Calculated properties

Q: What does DFT-HSE06 give for Hf4MoIr3 (space group I4/mmm)?
A: The calculated bandgap is 0.00 eV.

Q: What does DFT-HSE06 give for Ba2AgAu4Sb3 (space group P-4m2) (uniaxial strain ε = +1.5% along [110])?
A: The calculated bandgap is 0.00 eV.

Q: What does DFT-r2SCAN give for Na4Cu2I5Cl (space group C2/m)?
A: The calculated bandgap is 2.16 eV.

Q: What does DFT-HSE06 give for KScBi2O6 (space group R3) (R3 chemical order, 50% hetero-pairs)?
A: The calculated bandgap is 2.27 eV.

Q: What does B3PW91 give for Ba3As2Bi (space group P-62m)?
A: The calculated bandgap is 1.07 eV.

Q: What does LAK give for Fe3NiSi4 (space group R3) (at 5 gigapascals)?
A: The calculated bandgap is 0.00 eV.

Q: What does DFT (LDA) give for perovskite-type Mn4C?
A: The calculated bandgap is 0.00 eV.

Q: What does DFT-HSE06 give for InSe (space group P41212)?
A: The calculated bandgap is 2.32 eV.
In the lab, InSe (phase not stated) shows a band gap of 1.25 eV.

Task: estimate the DFT-r2SCAN result for Au5Zn3 (space group P4/mmm).
Answer: calculated bandgap 0.00 eV

Task: estimate the DFT-HSE06 result for Pb4Nb2O9 (space group P63/m) (with the lattice vectors of Ba4Nb2O9).
Answer: calculated bandgap 3.64 eV

Q: What does HSE06+D3 give for AlAsSiS (space group P3m1) (biaxial ε_∥ = -1%, (0001) plane)?
A: The calculated bandgap is 1.95 eV.

Task: estimate the DFT-HSE06 result for InAl5As4P2 (space group P3m1) (at 6 GPa).
Answer: calculated bandgap 2.23 eV

Q: What does HSEsol+SOC give for Nb3Mo3PbGe (space group R3)?
A: The calculated bandgap is 0.00 eV.

Task: estimate the sX-LDA result for PbSiGe2 (space group Pmm2).
Answer: calculated bandgap 0.00 eV

Q: What does DFT-HSE06 give for NiN4H6O4 (space group C2/m) (at 6 gigapascals)?
A: The calculated bandgap is 2.88 eV.

Q: What does r2SCAN+rVV10 give for Ta2Pt2Se5Te3 (space group P3m1)?
A: The calculated bandgap is 0.00 eV.

Task: estimate the DFT-HSE06 result for K2Mg2SbBi (space group Pmma).
Answer: calculated bandgap 1.43 eV

Task: estimate the evGW@r2SCAN result for Ba3SrTaNbO9 (space group P3m1) (biaxial ε_∥ = +3%, (0001) plane).
Answer: calculated bandgap 5.21 eV

Task: estimate the DFT-HSE06 result for SrAs (space group C2/m).
Answer: calculated bandgap 0.00 eV

Task: estimate the DFT-HSE06 result for Sn3HfS3Se5 (space group P3m1).
Answer: calculated bandgap 1.24 eV

Q: What does DFT-PBEsol give for Zr2Ti2MoC4 (space group Cm) (-1.5% biaxial strain in the (001) plane)?
A: The calculated bandgap is 0.00 eV.

Task: estimate the BLYP result for Sr2SnAs2 (space group Immm).
Answer: calculated bandgap 0.00 eV

Task: estimate the sX-LDA result for In5GaAs2Sb4 (space group Cm) (+0.5% biaxial strain in the (010) plane).
Answer: calculated bandgap 0.00 eV

Q: What does DFT-HSE06 give for B7As3Sb4 (space group R3) (remark: doubtful: the k-points may have missed a band edge, or a crossing of bands)?
A: The calculated bandgap is 1.59 eV.